Computed values

formula, space group, system, theory, remark, total spin moment ms of the cell [Bohr magnetons], largest single-site spin moment (m_max) [Bohr magnetons]
trigonal Sn₂HfS₅Se, P3m1, "P_Se defect, 1 out of 4", DFT-r2SCAN, "doubtful: the moment doesn't fit the electron count, so bands are partly filled on this k-mesh", 0.778, 0.240